Simulation summary

TaZrSi2As2 in P4mm by DFT (r2SCAN) → ρλ along the worst axis 67.9 ×10⁻¹⁶ Ω m²
Al2Au8Si in Immm by DFT (r2SCAN) → ρλ along the worst axis 17.3 ×10⁻¹⁶ Ω m²
NiCa4Ba2 in I4/mmm by DFT (r2SCAN) → ρλ along the worst axis 72.1 ×10⁻¹⁶ Ω m², spin polarization P of the electric current 26 %
Ir4WTa3 in Pmmm by DFT (r2SCAN) → ρλ along the worst axis 11.4 ×10⁻¹⁶ Ω m²
Al2Ir2Ba in P4/nmm by DFT (r2SCAN) → ρλ along the worst axis 36.5 ×10⁻¹⁶ Ω m²
Sn3GaAg4Ba2 in P-4m2 by DFT (r2SCAN) → ρλ along the worst axis 23.7 ×10⁻¹⁶ Ω m²
Zn2AgRh in P4/mmm by DFT (r2SCAN) → ρλ along the worst axis 20.2 ×10⁻¹⁶ Ω m²
AuHf2ScN in P4/mmm by DFT (r2SCAN) → ρλ along the worst axis 35.9 ×10⁻¹⁶ Ω m²
Sc4AlC2Bi in P-6m2 by DFT (r2SCAN) → ρλ along the worst axis 341 ×10⁻¹⁶ Ω m²
ZnIn2 in I4/mcm by DFT (r2SCAN) → ρλ along the worst axis 8.74 ×10⁻¹⁶ Ω m²
Al4Zn3CuLa2 in P-4m2 by DFT (r2SCAN) → ρλ along the worst axis 22.1 ×10⁻¹⁶ Ω m²
Ga3Cu in P4/mmm by DFT (r2SCAN) → ρλ along the worst axis 10.3 ×10⁻¹⁶ Ω m²
SnSc5S4 in I4/m by DFT (r2SCAN) → ρλ along the worst axis 18.2 ×10⁻¹⁶ Ω m²
Sc5HfSb6 in C2/m by r2SCAN+rVV10 → ρλ along the worst axis 31.4 ×10⁻¹⁶ Ω m²
CuBaP in P-6m2 by DFT (r2SCAN) → ρλ along the worst axis 934 ×10⁻¹⁶ Ω m²
In2Sr8P in C2/m by DFT (r2SCAN) → ρλ along the worst axis 152 ×10⁻¹⁶ Ω m², spin polarization P of the electric current -5 %
IrNi5Hf2 in Pbam by DFT (r2SCAN) → ρλ along the worst axis 24.8 ×10⁻¹⁶ Ω m², spin polarization P of the electric current 0.0 %
CuPd2Si4 in R-3m by DFT (r2SCAN) → ρλ along the worst axis 14.3 ×10⁻¹⁶ Ω m²
IrRh2Mg in Imm2 by DFT (r2SCAN) → ρλ along the worst axis 19.7 ×10⁻¹⁶ Ω m²
Al12Ni6Sr in R-3m by DFT (r2SCAN) → ρλ along the worst axis 35.5 ×10⁻¹⁶ Ω m²
EuCaPBr in R3m by r2SCAN+rVV10 → ρλ along the worst axis 551 ×10⁻¹⁶ Ω m², spin polarization P of the electric current 100 %
Al16Pt9Ca2 in Immm by DFT (r2SCAN) → ρλ along the worst axis 42.3 ×10⁻¹⁶ Ω m²
RuFe3 in P4/mmm by DFT (r2SCAN) → ρλ along the worst axis 12.3 ×10⁻¹⁶ Ω m², spin polarization P of the electric current 19 %
anti-CdI2-type Ti2O by DFT (r2SCAN) → ρλ along the worst axis 20.8 ×10⁻¹⁶ Ω m²
Sn4AuIr3Ba2 in P-4m2 by DFT (r2SCAN) → ρλ along the worst axis 58.0 ×10⁻¹⁶ Ω m²
Pd4Ca3P4 in Pmmm by DFT (r2SCAN) → ρλ along the worst axis 33.6 ×10⁻¹⁶ Ω m²
HfZrBi4 in P2/m by r2SCAN+rVV10 → ρλ along the worst axis 132 ×10⁻¹⁶ Ω m²
Ir6RuW5 in Immm by DFT (r2SCAN) → ρλ along the worst axis 14.3 ×10⁻¹⁶ Ω m²
CaC6 in R-3m by DFT (r2SCAN) → ρλ along the worst axis 31.5 ×10⁻¹⁶ Ω m²
Cu5Pd6Mg in Cmmm by DFT (r2SCAN) → ρλ along the worst axis 14.1 ×10⁻¹⁶ Ω m²
Mn4VSc in R3m by DFT (r2SCAN) → ρλ along the worst axis 17.6 ×10⁻¹⁶ Ω m², spin polarization P of the electric current 66 %
Au4Ag2Ba3 in C2/m by DFT (r2SCAN) → ρλ along the worst axis 42.1 ×10⁻¹⁶ Ω m²